W(110)-(2×1)-O (0.5 ML, threefold hollow sites), reaction C3H9Si* → CH3* + C2H6Si* at a full inhibitor layer of (dimethylamino)trimethylsilane (bound by SiMe3(NMe2) → SiC3H9* + C2H6N*; 1.2 per nm²), 1.70 nm² of surface per supercell | rev-vdW-DF2//r2SCAN+rVV10 (remark: r2SCAN+rVV10 missed its lab check on layers' densities and losses) | activation barrier 1.78 eV
Pt(111) (clean surface), reaction MoO2Cl2 → MoO2Cl* + Cl* at a full inhibitor layer of acetic acid (bound by AcOH → C2H3O2* + ½ H2; 7.2 per nm²), cell footprint 1.67 nm², gas pressure set to 10 Pa | transition-state theory on rev-vdW-DF2//r2SCAN+rVV10 (remark: not checked against measurements; an inhibitor lifts off the surface, over an unknown barrier; from a constrained structure, not a true saddle; includes a rearrangement of the surface; the inhibitors move aside, over an unknown barrier; the product can fall back, so it assumes a further step that takes 1 s; the top may be a constrained point on the way into the layer; with estimated vibrations) | lg(r_net / s⁻¹) per site, competing pathways excluded, T = 250 °C -9.7 | lg(r_net / s⁻¹) per site, competing pathways excluded, T = 400 °C -9.7 | lg(r_net / s⁻¹) per site, competing pathways excluded, T = 550 °C -10.3
amorphous Si2N2O with 1.7 NH2, 3.4 OH and 3.4 NH per nm², tetrakis(dimethylamido)hafnium adsorbed on a full inhibitor layer of (dimethylamino)trimethylsilane (bound by SiMe3(NMe2) + H* → SiC3H9* + C2H7N; 2.5 per nm²), 1.18 nm² cell | rev-vdW-DF2//r2SCAN+rVV10 (remark: not checked against measurements; one patch of a glass that a learned potential made; the slab has a lower form) | energy of molecular adsorption, with negative values meaning bound -0.54 eV
bare Rh(111), reaction RuO4 → RuO3* + O*, 0.99 nm² cell, gas at 10 Pa | transition-state theory on r2SCAN+rVV10 (remark: this method missed its lab check on sticking probabilities; a higher saddle may lie on the way; a lower path may exist; r2SCAN+rVV10's magnetism here may be an artefact) | log10 of the reverse rate constant in s⁻¹ at 250 °C 4.2 | log10 of the reaction probability at 250 °C 0.0
bare copper(110) versus amorphous HfO₂, OH coverage 6.7 nm⁻², initial uptake of MoO2Cl2 with no inhibitor, precursor pressure at the surface 10 Pa | transition-state theory on optB88-vdW//r2SCAN+rVV10 (no better than guessing on published processes) (remark: r2SCAN+rVV10 missed its lab check on sticking probabilities; first steps on ideal surfaces, not a film's selectivity; one patch of a glass that a learned potential made; this approach missed its lab check on selectivity; uptake on Cu(110) may be too high) | log10 of the ratio of the uptake rate on Cu(110) to that on HfO₂ at 250 °C 0.0
amorphous SiO₂ with 4.1×10¹⁴ OH/cm², reaction O-H* + Ir(MeCp)(chd) → O-Ir(MeCp)(chd·H)* (Ir(MeCp)(chd) = (1,3-cyclohexadiene)(methylcyclopentadienyl)iridium) at a full inhibitor layer of (dimethylamino)trimethylsilane (bound by SiMe3(NMe2) + H* → SiC3H9* + C2H7N; 2.8 per nm²), cell footprint 1.45 nm², gas pressure set to 10 Pa | transition-state theory on optB88-vdW//r2SCAN+rVV10 (remark: not checked against measurements; from a constrained structure, not a true saddle; one patch of a glass that a learned potential made; the final products' energy is unknown; the slab has a lower form; with estimated vibrations) | lg(r_net / s⁻¹) per site, competing pathways excluded, T = 150 °C -57.6 | lg(r_net / s⁻¹) per site, competing pathways excluded, T = 250 °C -46.9 | lg(r_net / s⁻¹) per site, competing pathways excluded, T = 350 °C -39.7
bare Ru(0001), reaction NiCp2 → C10H9Ni* + H* (by C-H scission; NiCp2 = bis(cyclopentadienyl)nickel) at a full inhibitor layer of aniline (bound by aniline → C6H6N* + ½ H2; 1.9 per nm²), less one molecule per cell,, 1.57 nm² cell, gas at 10 Pa | transition-state theory on rev-vdW-DF2//r2SCAN+rVV10 (remark: not checked against measurements; a higher saddle may lie on the way; with estimated vibrations) | Arrhenius parameter Ea for the rate constant from the adsorbed state at 250 °C 0.32 eV | log10 of the surface reaction rate constant relative to the adsorbed state, k in s⁻¹, T = 250 °C 10.0 | log10 of the reverse rate constant in s⁻¹ at 250 °C 7.0 | log10 of the reaction probability at 250 °C 0.0
TiN (100), bare, reaction Hf(OtBu)4 → Hf(OtBu)3* + OtBu* (Hf(OtBu)4 = tetrakis(tert-butoxo)hafnium), 1.78 nm² of surface per supercell | rev-vdW-DF2//r2SCAN+rVV10 (remark: not checked against measurements) | E(adsorbed products) − E(separated reactants) -2.04 eV
amorphous HfO₂ with 6.7×10¹⁴ OH/cm², HfCl4 adsorbed on a full inhibitor layer of hexafluoroacetylacetone (enol) (bound by Hhfac + OH* → C5HO2F6* + H2O; 2.5 per nm²), less one molecule per cell,, 1.19 nm² of surface per supercell | transition-state theory on ωB97M-V//r2SCAN+rVV10 (remark: not checked against measurements; one patch of a glass that a learned potential made; the reference layer relaxed to a lower form; with estimated vibrations) | activation energy for molecular desorption from the Arrhenius equation at 250 °C 1.77 eV | decadic logarithm of the molecular desorption rate constant in s⁻¹ at 150 °C -4.0 | decadic logarithm of the molecular desorption rate constant in s⁻¹ at 250 °C 0.1 | decadic logarithm of the molecular desorption rate constant in s⁻¹ at 350 °C 2.8
amorphous TiO₂ with 4.1 OH·nm⁻² following the surface reaction O-H* + Ru(cymene)(chd) → O-Ru(cymene)(chd·H)*, reaction Ru(cymene)(chd·H)* + H2 → RuH(cymene)* + chd·H2, cell footprint 1.46 nm², gas pressure set to 10 Pa | transition-state theory on optB88-vdW//r2SCAN+rVV10 (remark: not checked against measurements; a lower path may exist; an approximate top, which may be no true saddle; one patch of a glass that a learned potential made) | lg(r_net / s⁻¹) per site, competing pathways excluded, T = 150 °C -10.4 | lg(r_net / s⁻¹) per site, competing pathways excluded, T = 250 °C -7.9 | lg(r_net / s⁻¹) per site, competing pathways excluded, T = 350 °C -6.2 | lg(r_net / s⁻¹) per site, competing pathways excluded, T = 450 °C -5.0
Cu2O(100) with 5.6 bridging OH per nm² (a model of copper's native oxide), carrying the product of CoCp(CO)2 → C7H4CoO2* + H* (by C-H scission), reaction Co(CO)2(C5H4)* + H2 → Co(CO)(C5H4)(H2)* + CO (with the co-reactant's H-H bond parted), 1.43 nm² cell | rev-vdW-DF2//r2SCAN+rVV10 (remark: not checked against measurements; a higher saddle may lie on the way; a spin crossing wasn't calculated; an approximate top, which may be no true saddle; its electronic state is in doubt; the precursor's own reaction is doubtful) | Ea from the adsorbed state 2.22 eV | transition-state energy referenced to the reactants at infinite separation 2.13 eV
Cu(111) (clean surface), reaction [C2H5S]* + HfCl4 → Cl* + [C2H5S]HfCl3 at a full inhibitor layer of diethyl disulfide (bound by Et2S2 → 2 C2H5S*; 2.7 per nm²), 1.48 nm² of surface per supercell | rev-vdW-DF2//r2SCAN+rVV10 (remark: not checked against measurements; from a constrained structure, not a true saddle; the products lie above the transition state; the top may be a constrained point on the way into the layer) | transition-state energy referenced to the reactants at infinite separation -0.35 eV
amorphous Al₂O₃ with 7.2×10¹⁴ OH/cm², reaction O-H* + MoO2Cl2 → O-MoO2Cl* + HCl at a full inhibitor layer of (dimethylamino)dimethyl(octyl)silane (bound by SiMe2(nOct)(NMe2) + H* → SiC10H23* + C2H7N; 2.7 per nm²), cell footprint 1.11 nm², gas pressure set to 10 Pa | transition-state theory on HSE06-D3(BJ)//r2SCAN+rVV10 (remark: not checked against measurements; an unconfirmed saddle; one patch of a glass that a learned potential made; the slab has a lower form; with estimated vibrations) | lg(r_net / s⁻¹) per site, competing pathways excluded, T = 250 °C -7.5 | lg(r_net / s⁻¹) per site, competing pathways excluded, T = 400 °C -6.3 | lg(r_net / s⁻¹) per site, competing pathways excluded, T = 550 °C -5.4
Co(0001) (clean surface), reaction Ru(EtCp)2 → Ru(EtCp)* + EtCp* (Ru(EtCp)2 = bis(ethylcyclopentadienyl)ruthenium) at a full inhibitor layer of trimethoxy(propyl)silane (bound by Si(nPr)(OMe)3 → SiC6H15O3* + ½ H2; 1.4 per nm²), less one molecule per cell,, 1.47 nm² of surface per supercell | r2SCAN+rVV10 (remark: not checked against measurements) | E(adsorbed products) − E(separated reactants) -1.86 eV
amorphous Si3N4 with 4.3 NH2 and 4.3 NH per nm², reaction [C8H17O3P]H* + HfCp(NMe2)3 → [C8H17O3P]Hf(C5H5)(NMe2)2* + HNMe2 (HfCp(NMe2)3 = (cyclopentadienyl)tris(dimethylamido)hafnium) at a full inhibitor layer of octylphosphonic acid (bound by OctPO3H2 + NH2* → PC8H18O3* + NH3; 4.3 per nm²), less one molecule per cell,, 1.16 nm² cell | r2SCAN+rVV10 (remark: one patch of a glass that a learned potential made; the reference layer relaxed to a lower form; the slab has a lower form) | length of the reacting H–N bond in the transition-state structure 2.55 Å | length of the reacting Hf–O bond in the transition-state structure 3.72 Å | length of the reacting O–H bond in the transition-state structure 0.97 Å | length of the reacting Hf–N bond in the transition-state structure 2.14 Å
hexagonal La₂O₃(0001) surface with a hydroxyl density of 10.0 OH/nm², reaction HfCl4 → HfCl3* + Cl* at a full inhibitor layer of aniline (bound by aniline + OH* → C6H6N* + H2O; 3.3 per nm²), less one molecule per cell,, 1.20 nm² of surface per supercell | r2SCAN+rVV10 (remark: not checked against measurements; other bonds change too; the inhibitors move aside, over an unknown barrier; the slab has a lower form; the surface has many forms, and lower ones may exist) | E(adsorbed products) − E(separated reactants) -2.32 eV